Simulation summary

formula	space group	system	method	remark	result
am-SiO₂ with a surface OH concentration of 4.1 per nm²	-	Cl atom (in Cl2Ta; bonded to Ta; accepting an H bond from O) of the adsorbed product of the step O-H* + (O)2TaCl3* → (O)3TaCl2* + HCl (earlier: TaCl5 binds at O-H and loses Cl as HCl, then the grafted group loses Cl as HCl to another O-H), adsorbed at a surface density of 0.69 × 10¹⁴ per cm²	r²SCAN on r²SCAN+rVV10 geometries	one small patch, and a learned potential made the glass; the surface is metastable, as it has a lower form; the product may have lower forms	Bader charge on Cl in the ground state -0.61 e; Cl Bader charge (core-hole state, incl. hole charge) 0.08 e; adsorbate Bader electron gain in the core-hole state (overstates charge transfer) 0.28
Ni5Al3	Cmmm	jump of one host Al atom into a neighboring Al vacancy, 3.28 Å jump with fractional vector 0, -0.44, 0, from the 4j Al site to an equivalent one, with the a axis shorter than b	r²SCAN	not checked against measurements	saddle-point energy relative to the initial state 3.17 eV
amorphous InGaZnO4 (cooled at 3 K/ps)	-	In atom (bonded to 6 O; 4.00 Å from the defect) at an O vacancy (charge +2; the missing O was bonded to 2 In and 1 Ga; nearest metals In at 2.5 Å, In at 2.6 Å, Ga at 2.6 Å, Ga at 3.2 Å and Zn at 3.2 Å)	r²SCAN	such values missed their lab check, which had only other elements; a learned potential made the glass	C_Q(¹¹⁵In) 250 MHz; η_Q 0.37
isolated system of one neutral silver atom and one neutral indium atom	-	lowest-energy state found, μ > 0 for In(δ+) polarity	scalar-relativistic r²SCAN	-	permanent dipole moment (PDM) at R = 0.35 Å -0.78 D; permanent dipole moment (PDM) at R = 0.4 Å -0.96 D; permanent dipole moment (PDM) at R = 0.45 Å -1.02 D; permanent dipole moment (PDM) at R = 0.5 Å -0.78 D; permanent dipole moment (PDM) at R = 0.6 Å 0.74 D; permanent dipole moment (PDM) at R = 0.7 Å 0.62 D
superlattice of alternating (110) layers of perovskite SrTiO₃ and BaTiO₃	-	1 and 3 cation planes in turn, stress-free, space group Pm, pseudocubic axes a ≤ b, single domain at 0 K and fixed strain	GGA-PBEsol	the same calculation in r2SCAN+rVV10 missed its lab check; the cell is polar, so this may be a frozen ferroelectric's response; omits the quantum motion that keeps real SrTiO3 non-polar	mean static dielectric constant ε_0 78.8; out-of-plane static relative permittivity 82.7; static dielectric constant along a 69.3; static κ along the b axis 69.3; static ε_r along c 97.8
the reaction CH3CH2CH2CH3* → CH3CH2CH2CH2* + H* on W(110)	-	-	harmonic transition-state theory on r²SCAN+rVV10//rev-vdW-DF2	the same calculation in rev-vdW-DF2 missed its lab check on barriers	200 °C forward rate constant, log10(k/s⁻¹) 6.8; 300 °C forward rate constant, log10(k/s⁻¹) 7.8; 400 °C forward rate constant, log10(k/s⁻¹) 8.4; log10(k_rev/s⁻¹) at 300 °C, per site at unit coverages -1.6; log10 of the fraction of gas-phase collisions with the surface that lead to reaction at 300 °C -2.9
Au	Fm3̄m	molybdenum on the gold sublattice at the γ_us configuration for (111) slip by 1/6[112̄]	r²SCAN	not checked against measurements	ΔE_seg (site adjacent to the fault plane, nearest position, negative = segregation favored) 0.088 eV; segregation energy at the lowest-energy site near the fault (negative = bound) 0.007 eV; change in fault energy per 1% of sites, estimated for a dilute random solid solution 4.9 mJ/m²
one I-for-Al substitution 2.8 Å deep in RuAl(100) with Al termination	-	-	BEEF-vdW on rescaled rev-vdW-DF2 geometries	the same calculation in rev-vdW-DF2 missed its lab check on pure metals	substitution energy of I for Al (I referenced to gas-phase HI minus ½ H₂, Al to solid Al) 3.84 eV; energy of the impurity at this site relative to the same kind of site 5.8 Å deep (negative means more stable here) 0.49 eV